DFT results

HSE gives a Sb_Zn center in zinc telluride (spin-polarized, total moment 1 μB at charge state +2 and 0 μB at charge state +1) a mass-weighted displacement ΔQ between the charge states (+2/+1) of 2.38 amu^½ Å and a largest displacement of an atom between the charge states (+2/+1) of 0.08 Å. HSE predicts that a N_i center in aluminum nitride (spin-polarized, total moment 1 μB at charge state -2 and 0 μB at charge state -3) (remark: one charge is never the lowest (negative U)) has a mass-weighted displacement ΔQ between the charge states (-2/-3) of 1.97 amu^½ Å and a largest displacement of an atom between the charge states (-2/-3) of 0.32 Å. r²SCAN predicts that the Al_Ga-F_i complex in monoclinic IGZO in P2/m, no. 10 (cation-ordered cell, M = 3 μB at charge +2, M = 2 μB at charge +1) (remark: the same atoms are lower as another defect; one charge would lose its carrier to a band; depends on the cell's size) has a mass-weighted displacement ΔQ between the charge states (+2/+1) of 0.82 amu^½ Å and a largest displacement of an atom between the charge states (+2/+1) of 0.06 Å. HISS gives the Zr_Si-V_O complex in low quartz (silica) (spin-polarized, total moment 1 μB at charge state +1 and 0 μB at charge state 0) (remark: one charge is never the lowest (negative U)) a mass-weighted displacement ΔQ between the charge states (+1/0) of 2.48 amu^½ Å and a largest displacement of an atom between the charge states (+1/0) of 0.30 Å. r²SCAN gives the Sn_Ga-V_As complex in gallium arsenide (net magnetization 1 μB (q = +1), 0 μB (q = 0), metastable geometry for q = +1) (remark: one charge is never the lowest (negative U)) a mass-weighted displacement ΔQ between the charge states (+1/0) of 10.39 amu^½ Å and a largest displacement of an atom between the charge states (+1/0) of 0.88 Å. DD-r2SCAN gives the Al_Si-Fe_i complex in silicon (spin-polarized, total moment 4 μB at charge state +1 and 3 μB at charge state 0) a mass-weighted displacement ΔQ between the charge states (+1/0) of 1.73 amu^½ Å and a largest displacement of an atom between the charge states (+1/0) of 0.17 Å. HSE predicts that Se on O's site in β-Ga2O3 in C2/m (on the O site with 4 Ga neighbours at a mean 2.01 Å, net spin 0 μB at charge +4 and 1 μB at charge +3, in a metastable form at charge +3) (remark: it has rearranged away from the named sites; one charge is never the lowest (negative U); an unsure charge correction) has a mass-weighted displacement ΔQ between the charge states (+4/+3) of 3.88 amu^½ Å and a largest displacement of an atom between the charge states (+4/+3) of 0.35 Å. r²SCAN gives the Sr_Hf-V_O complex in baddeleyite-type hafnium oxide (O sublattice position coordinated by 3 Hf atoms, mean separation 2.08 Å, total spin magnetization 0 μB (charge state +2), 1 μB (charge state +1), metastable state of the +1 defect) (remark: one charge is never the lowest (negative U)) a mass-weighted displacement ΔQ between the charge states (+2/+1) of 3.52 amu^½ Å and a largest displacement of an atom between the charge states (+2/+1) of 0.29 Å. HSE gives a Sc_Y center in cubic yttrium oxide in Ia-3, no. 206 (6-coordinate Y site, mean Y–O bond length 2.28 Å, spin-only moments 1 μB (charge +1) and 0 μB (charge 0)) a mass-weighted displacement ΔQ between the charge states (+1/0) of 2.67 amu^½ Å and a largest displacement of an atom between the charge states (+1/0) of 0.19 Å. HSE gives a Fe_Ti center in anatase (titanium dioxide) (spin-polarized, total moment 4 μB at charge state 0 and 5 μB at charge state -1) a mass-weighted displacement ΔQ between the charge states (0/-1) of 2.16 amu^½ Å and a largest displacement of an atom between the charge states (0/-1) of 0.22 Å. HSE predicts that interstitial H near the interface of SiO2 on the polar faces of Al0.25Ga0.75N (0.0 Å into the amorphous SiO2 from interface 2, the N face, (000-1), of Al0.25Ga0.75N against SiO2, bonded to 1 O at charge +1, bonded to 1 N at charge -1) (remark: one site in one model; the H stays a proton, with its electrons on the stack's own atoms; its depth differs with its charge; this method missed its lab check; includes rebonding) has a mass-weighted displacement ΔQ between the charge states (+1/-1) of 16.6 amu^½ Å. HISS gives Mn on Si's site in 3C-SiC in F-43m (net spin 2 μB at charge +1 and 3 μB at charge 0) a mass-weighted displacement ΔQ between the charge states (+1/0) of 0.73 amu^½ Å and a largest displacement of an atom between the charge states (+1/0) of 0.08 Å.